Calculated properties

| Crystal | System | Functional | Remark | E_vert(+2 → +1) − E_V in 4H-SiC [eV] | Energy gained by relaxing the defect in charge state +1 from the geometry of charge state +2 [eV] | E_vert(+1 → +2) − E_V in 4H-SiC [eV] | Energy gained by relaxing the defect in charge state +2 from the geometry of charge state +1 [eV] | ΔQ = (Σ m_i ΔR_i²)^½ between charge states +2 and +1 [amu^½ Å] |
|---|---|---|---|---|---|---|---|---|
| Si vacancy near the interface of SiO2 on the (1-100) face of 4H-SiC | 4-fold C-coordinated site in 4H-SiC, 2.1 Å away from interface 2 | HSE06 | one site in one model; the defect moves or rebonds away from this site; includes a wider rearrangement of the stack; this method missed its lab check | 1.56 | 0.40 | 0.75 | 0.41 | 0.8 |